Simulation summary

gas-phase conversion of SiCl4 to SiCl3NHC(CH3)3 via protonolysis by (CH3)3CNH2 with release of HCl by ωB97M-V//ωB97X-D3(BJ) (remark: this method missed its lab check on activation energies) => H(TS) − H(separated reactants) at 298 K on the singlet (S = 0) surface 50.1 kJ/mol
amorphous Al2O3 with 7.2 OH per nm², surface Al atom (bonded to 5 O, and to N of the adsorbate; 1.9 Å below the adsorbate-free surface's top heavy atom) beside intact adsorbed MeNH2, coverage 0.90 per nm² by r2SCAN on r2SCAN+rVV10 geometries (remark: one small patch, and a learned potential made the glass; the surface is metastable, as it has a lower form) => ground-state q_Bader(Al) 2.51 e, QTAIM charge of Al in the presence of the core hole, including the hole's charge 2.94 e
a-InGaZnO4 (low density, 5.24 g/cc), O atom (bonded to 2 In and 2 Zn at 1.95 to 2.18 Å), defect-free, quenched sample 6 by DFT-r2SCAN (remark: such values missed their lab check; a learned potential made the glass) => ¹⁷O QCC (C_Q) 2.86 MHz, η (EFG) 0.76
SiC (silicon carbide) (space group P63mc), (6,2) DSSF on (0001), 4H polytype, Zhdanov numbers counted towards the Si face, under 2% compressive biaxial strain in the plane by HSE06 on r2SCAN geometries => potential energy offset for electrons across the fault, cation-face side minus anion-face side -0.218 eV
alpha-cristobalite SiO2 (101) surface, single silanol coverage 4.9 /nm², reaction O-SiH2I* + NH3 → O-SiH2(NH2)* + HI (co-reactant's ligand exchange; following O-H* + SiH2I2 → O-SiH2I* + HI; the grafted Si is bonded to one O of the surface), 1.63 nm² cell by r2SCAN+rVV10 (remark: the saddle covers only part of the step) => TS distance between the Si and N atoms that become bonded 1.97 angstrom, TS distance between the H and O atoms that become bonded 1.94 angstrom, TS distance between the H and I atoms that become bonded 3.78 angstrom, d(N–H) at the TS (bond cleaved) 1.03 angstrom, d(O–H) at the TS (bond cleaved) 0.97 angstrom, d(Si–I) at the TS (bond cleaved) 2.83 angstrom
SiH2Br* → SiHBr* + H* on Mo(110) by optB88-vdW//rev-vdW-DF2 (remark: the same calculation in rev-vdW-DF2 missed its lab check) => reaction barrier measured from the adsorbed reactant 0.13 eV
gaseous ZrF4(OH2)⁺, doublet, in loosely held pieces, cation of: aquatetrafluorozirconium by ωB97X-D3(BJ) (remark: DFT may falsely share the charge between the ion's pieces) => ZPE 0.737 eV, lowest harmonic vibrational wavenumber 33 cm⁻¹, highest harmonic frequency 3600 cm⁻¹
ruthenium deposition on the (0001) face of Ru by thermal ALD cycles of Ru(acac)2(CO)2/O2/CH3OH, doses: 10 Pa for 2 s then 100 Pa for 10 s then 100 Pa for 10 s, with 5 s purges, acac: acetylacetonate by a mean-field microkinetic model on rev-vdW-DF2 (worse than guessing on published processes) (remark: this model missed its lab check; the model has no sink for the precursor's carbon, so any that stays limits growth; no sign that the precursor is stable; the precursor may go on decomposing, so the real window may end far lower; the film may be impure; the window has gaps) => maximum ALD window temperature in a 50–400 °C scan 400 °C
amorphous In-Ga-Zn oxide (In:Ga:Zn = 3:2:1), O atom (bonded to 3 In and 1 Zn; 3.55 Å from the defect) at interstitial H (charge -1; as a hydroxyl; nearest metals Ga at 2.4 Å, Zn at 2.6 Å, In at 2.7 Å, Ga at 2.8 Å and In at 2.9 Å) by DFT-r2SCAN (remark: not checked against measurements; a learned potential made the glass; it may ionize in a larger cell; metals trap two of the electrons, and in HSE06 such forms are almost never as stable as charge +1; without the cell's charged background, about 0.2 eV higher per unit of positive charge; with the core hole its sign may differ) => O 1s XPS binding energy shift (initial-state approximation) referenced to the mean of all O sites in the defect-free film 0.34 eV, O 1s binding energy shift in the initial-state approximation, relative to the same atom without the defect -0.11 eV
coincidence interface of Ir(111) with Ta-terminated WC-type TaN(0001), matched at 16:13 surface cells, rotated by 13.9°, TaN strained by 2.7% and 2.7% by DFT-PBEsol (remark: not checked against measurements; an idealized interface) => work of cleavage in Ir, interfacial layer retained at the interface 4.13 J/m2
Al3Sc (scandium trialuminide) (space group Pm-3m), interstitial B (B_i) by DFT-r2SCAN (remark: not checked against measurements) => formation energy relative to the most stable B site in the extreme Al-rich limit, where a native defect has zero formation energy 0.00 eV, formation energy relative to the most stable B site in the extreme Sc-rich limit, where a native defect has zero formation energy 0.00 eV, E_f − E_f,min for B sites at mid-range chemical potentials 0.00 eV
an extra Cu atom in amorphous Al2SiO5, charge +1, mean over cells by PBEsol on r2SCAN geometries (remark: not checked against measurements; a learned potential made the glass) => diffusion barrier for 10 Å of travel starting at the global-minimum site 1.32 eV